Computed values

diamond cubic elemental silicon, Te_{Si}–Te_{Si} pair, q = +2 by DFT (r2SCAN) (remark: such values missed their lab check; one k-point can split like atoms by about 0.3 eV; the frozen core may make Si's shifts 10 to 20% too large) → mean initial-state Si 2p binding energy shift of 3 atoms at 2.9 Å from the defect centre, relative to the pristine crystal 1.10 eV, mean initial-state Si 2p binding energy shift of 3 atoms at 3.7 Å from the defect centre, relative to the pristine crystal 1.10 eV, mean initial-state Si 2p binding energy shift of 2 atoms at 3.9 Å from the defect centre, relative to the pristine crystal 0.64 eV, mean initial-state Si 2p binding energy shift of 2 atoms at 4.3 Å from the defect centre, relative to the pristine crystal 0.61 eV, mean initial-state Si 2p binding energy shift of 3 atoms at 4.4 Å from the defect centre, relative to the pristine crystal 0.51 eV, mean initial-state Si 2p binding energy shift of 3 atoms at 4.9 Å from the defect centre, relative to the pristine crystal 0.47 eV
4H-SiC in P63mc, N on C's site next to Ti on Si's site, 4H polytype, charge +1, on the C site with 4 Si at 1.88 to 1.90 Å and the Si site with 4 C at 1.88 to 1.89 Å by DFT (r2SCAN) (remark: such values missed their lab check) → ΔE_B(Si 2p) w.r.t. perfect bulk (initial-state approx., 1 atom, 2.3 Å from defect center) 0.99 eV, mean initial-state Si 2p binding energy shift of 2 atoms at 2.4 Å from the defect centre, relative to the pristine crystal 0.98 eV, ΔE_B(C 1s) w.r.t. perfect bulk (initial-state approx., 1 atom, 2.5 Å from defect center) 0.22 eV, mean initial-state C 1s binding energy shift of 2 atoms at 2.6 Å from the defect centre, relative to the pristine crystal 0.20 eV, ΔE_B(C 1s) w.r.t. perfect bulk (initial-state approx., 1 atom, 2.9 Å from defect center) 0.74 eV, mean initial-state C 1s binding energy shift of 4 atoms at 3.2 Å from the defect centre, relative to the pristine crystal 0.55 eV
α-quartz SiO2 in P3221, Ga on Si's site next to interstitial Na, charge 0 by DFT (r2SCAN) (remark: such values missed their lab check) → ΔE_B(Si 2p) w.r.t. perfect bulk (initial-state approx., 1 atom, 4.1 Å from defect center) 0.42 eV, ΔE_B(Si 2p) w.r.t. perfect bulk (initial-state approx., 1 atom, 4.2 Å from defect center) 0.43 eV
zircon (ZrSiO4), Y_{Zr}–V_{O} pair, q = -1 by DFT (r2SCAN) (remark: such values missed their lab check; the frozen core may make Si's shifts 10 to 20% too large) → ΔE_B(Si 2p) w.r.t. perfect bulk (initial-state approx., 1 atom, 2.4 Å from defect center) -0.89 eV, ΔE_B(Si 2p) w.r.t. perfect bulk (initial-state approx., 1 atom, 3.0 Å from defect center) -0.41 eV